{"compound": "monoclinic Ag₁₆RhSn₇Se₁₆S₈", "space_group": "Pm, #6", "method": "r2SCAN+rVV10", "compression modulus [GPa]": 44}
{"compound": "SrAg9Zn2", "space_group": "I41/amd", "method": "DFT-r2SCAN", "average volume per atom [Å³ per atom]": 19.0}
{"compound": "cubic Th₃Ni₃Sn₄ (110) surface", "space_group": "I4̄3d, #220", "method": "DFT-r2SCAN", "r2SCAN-calculated oxygen adsorption energy ΔE_O [eV]": -2.39, "r2SCAN-calculated carbon adsorption energy ΔE_C [eV]": 2.21, "carbon adsorption energy minus oxygen adsorption energy with the r2SCAN meta-GGA functional [eV]": 4.59}
{"compound": "β-GeSe2", "space_group": "P21/c", "system": "neutral Se vacancy, Se-rich", "method": "r2SCAN+rVV10", "defect formation energy [eV]": 1.26}